First-principles data

With rev-vdW-DF2, we obtain for the elementary step C2H5* → CH3CH* + H* on the Si-terminated (210) surface of TiSi (cell with b < c < a) (remark: not checked against measurements) a reaction energy at infinite separation of the adsorbed species of -0.27 eV.

With r2SCAN+rVV10//rev-vdW-DF2, we obtain for SiCl3CH3(ads) → CH3(ads) + SiCl3(ads) on NbSi2(10-12) with Si termination (remark: not checked against measurements) a reaction energy at infinite separation of the adsorbed species of -0.55 eV.

With r2SCAN+rVV10//rev-vdW-DF2, we obtain for SiF3N(CH3)2* → SiF2N(CH3)2* + F* on the Si-terminated Mo3Si(110) surface (remark: not checked against measurements) a reaction energy at infinite separation of the adsorbed species of -0.61 eV.

With r2SCAN+rVV10//rev-vdW-DF2, we obtain for the surface reaction WOF4(ads) + Si(ads) → WOF3(ads) + SiF(ads) on W(110) (remark: this method puts whole depositions too far uphill) a reaction energy at infinite separation of the adsorbed species of -1.10 eV.